Calculated properties

Ca7PbPd8Te8O48 [P-3]
functional: r2SCANh
ρ_calc: 5.56 g/cm^3
energy relative to competing phases: 3 meV atom⁻¹

Sr₂RuNbO₆ (strontium ruthenium niobium oxide) [I4/m, #87]
functional: r2SCAN
ρ_calc: 6.15 g/cm^3
energy relative to competing phases: 7 meV atom⁻¹
cohesive energy: 6.03 eV atom⁻¹
DOS at the Fermi level: 0.27 per eV per atom

CaSnF₆ (calcium tin fluoride) [R-3, #148]
functional: r2SCAN
ρ_calc: 3.31 g/cm^3
energy relative to competing phases: -90 meV atom⁻¹
cohesive energy: 4.65 eV atom⁻¹

TiNbB₂ (titanium niobium boride) [Amm2, #38]
functional: r2SCAN
ρ_calc: 6.13 g/cm^3
energy relative to competing phases: -1 meV atom⁻¹
cohesive energy: 6.75 eV atom⁻¹
DOS at the Fermi level: 0.40 per eV per atom

UZrC₂ (uranium zirconium carbide) [R-3m, #166]
functional: r2SCAN+rVV10
ρ_calc: 10.35 g/cm^3
energy relative to competing phases: 15 meV atom⁻¹
cohesive energy: 7.49 eV atom⁻¹
DOS at the Fermi level: 0.59 per eV per atom

Ra₂AgScO₄ (radium silver scandium oxide) [P4/mmm, #123]
functional: r2SCAN
ρ_calc: 7.51 g/cm^3
energy relative to competing phases: -34 meV atom⁻¹
cohesive energy: 5.26 eV atom⁻¹

Ca7PtSn16O32 [P1]
functional: r2SCAN
ρ_calc: 5.61 g/cm^3
energy relative to competing phases: 170 meV atom⁻¹
cohesive energy: 4.88 eV atom⁻¹

Cu₂ZnSiTeS₃ [P1, #1]
functional: r2SCAN+rVV10
ρ_calc: 4.70 g/cm^3
energy relative to competing phases: 46 meV atom⁻¹
cohesive energy: 3.83 eV atom⁻¹

Ba₂MgO₃ (barium magnesium oxide) [Immm, #71]
functional: r2SCAN
ρ_calc: 5.44 g/cm^3
energy relative to competing phases: 189 meV atom⁻¹
cohesive energy: 5.02 eV atom⁻¹

keatite (SiO₂) [P4₃2₁2, #96]
functional: r2SCAN+rVV10
ρ_calc: 2.54 g/cm^3
energy relative to competing phases: 17 meV atom⁻¹
cohesive energy: 6.54 eV atom⁻¹
measured: SiO2 (hexagonal): density = 2650 kg/m³, or 2.65 g/cm³ (298 K); SiO2 (phase not stated): cohesive energy = 1861.3 kJ/mol, or 6.4305 eV per atom (atomization enthalpy from thermochemical formation enthalpies)

LiPbI₃ (lithium lead iodide) [P-3, #147]
functional: r2SCAN
ρ_calc: 5.16 g/cm^3
cohesive energy: 2.62 eV atom⁻¹

YCu2Ga3 [P6/mmm]
functional: r2SCAN+rVV10
ρ_calc: 7.38 g/cm^3
energy relative to competing phases: 46 meV atom⁻¹
cohesive energy: 4.06 eV atom⁻¹
DOS at the Fermi level: 0.25 per eV per atom

Ca₅Ge₃O₁₁ [P-1, #2]
functional: r2SCAN
ρ_calc: 3.80 g/cm^3
energy relative to competing phases: 10 meV atom⁻¹
cohesive energy: 5.53 eV atom⁻¹

CaGeF6 [R-3]
functional: r2SCAN
ρ_calc: 3.28 g/cm^3
energy relative to competing phases: -38 meV atom⁻¹
cohesive energy: 4.71 eV atom⁻¹

Mg₇GaV₈O₁₆ (magnesium gallium vanadium oxide) [P-1, #2]
functional: HSE06
ρ_calc: 4.81 g/cm^3
energy relative to competing phases: 116 meV atom⁻¹

Pt₄SeS₃ [P-4m2, #115]
functional: r2SCAN
ρ_calc: 10.24 g/cm^3
energy relative to competing phases: 14 meV atom⁻¹
cohesive energy: 4.76 eV atom⁻¹

Ba₅YO₆ (barium yttrium oxide) [C2/m, #12]
functional: r2SCAN+rVV10
ρ_calc: 6.25 g/cm^3
energy relative to competing phases: 20 meV atom⁻¹
cohesive energy: 5.65 eV atom⁻¹
DOS at the Fermi level: 0.16 per eV per atom

thortveitite-type Sc₂Ge₂O₇
functional: r2SCAN+rVV10
ρ_calc: 4.24 g/cm^3
energy relative to competing phases: 37 meV atom⁻¹
cohesive energy: 6.13 eV atom⁻¹

Er₂Hf₂O₇ pyrochlore
functional: r2SCAN
ρ_calc: 9.53 g/cm^3
energy relative to competing phases: 61 meV atom⁻¹

Sc3As2Se [Immm]
functional: PBEsol
ρ_calc: 5.10 g/cm^3
energy relative to competing phases: -3 meV atom⁻¹
DOS at the Fermi level: 0.29 per eV per atom

Mg2HgZn2Se5 [I-4m2]
functional: r2SCAN
ρ_calc: 5.06 g/cm^3
energy relative to competing phases: 18 meV atom⁻¹
cohesive energy: 2.91 eV atom⁻¹

intermetallic Mn₃Ga₂Al₂ [C2/m, #12]
functional: r2SCAN
ρ_calc: 6.01 g/cm^3
energy relative to competing phases: 37 meV atom⁻¹
cohesive energy: 3.45 eV atom⁻¹
DOS at the Fermi level: 0.38 per eV per atom

rock-salt ScN [Fm-3m, #225]
functional: r2SCAN
ρ_calc: 4.30 g/cm^3
cohesive energy: 6.58 eV atom⁻¹
measured: density = 4.298 g/cm³ (X-ray), cohesive energy = 6.7 eV per atom (rock-salt)

argutite (GeO₂)
functional: r2SCAN
ρ_calc: 6.22 g/cm^3
energy relative to competing phases: -472 meV atom⁻¹
cohesive energy: 5.00 eV atom⁻¹
measured: density = 6.279 g/cm³ (rutile structure, 298 K), cohesive energy = 340.9 kcal/mol, or 4.928 eV per atom (rutile)

Zn3V2O8 [Cmce]
functional: r2SCAN
ρ_calc: 4.91 g/cm^3
energy relative to competing phases: -1 meV atom⁻¹
cohesive energy: 4.93 eV atom⁻¹
measured: density = 5000 kg/m³

intermetallic Ca₃Pt₂In [Fd-3m, #227]
functional: r2SCAN
ρ_calc: 7.26 g/cm^3
energy relative to competing phases: 165 meV atom⁻¹
cohesive energy: 4.07 eV atom⁻¹
DOS at the Fermi level: 0.43 per eV per atom

MgIn₂GeN₄ [Pmn2₁, #31]
functional: optB86b-vdW
ρ_calc: 5.78 g/cm^3
energy relative to competing phases: 18 meV atom⁻¹

Ti₄MnSb₂ (titanium manganese antimonide) [I4/mcm, #140]
functional: r2SCAN
ρ_calc: 6.08 g/cm^3
energy relative to competing phases: 24 meV atom⁻¹
cohesive energy: 4.33 eV atom⁻¹
DOS at the Fermi level: 0.41 per eV per atom

La17TiSn6O36 [P1]
functional: r2SCAN
ρ_calc: 5.90 g/cm^3
energy relative to competing phases: 131 meV atom⁻¹
cohesive energy: 6.33 eV atom⁻¹

Ta₂Te (tantalum telluride) [P4/nmm, #129]
functional: rev-vdW-DF2
ρ_calc: 12.57 g/cm^3
energy relative to competing phases: -7 meV atom⁻¹
DOS at the Fermi level: 0.81 per eV per atom

CdAlSbS [R3m, #160]
functional: r2SCAN+rVV10
ρ_calc: 4.51 g/cm^3
energy relative to competing phases: 36 meV atom⁻¹
cohesive energy: 3.29 eV atom⁻¹

HfNi₁₅Ge₄ (hafnium nickel germanide) [P4/mmm, #123]
functional: r2SCAN
ρ_calc: 9.88 g/cm^3
energy relative to competing phases: 11 meV atom⁻¹
cohesive energy: 4.87 eV atom⁻¹
DOS at the Fermi level: 0.46 per eV per atom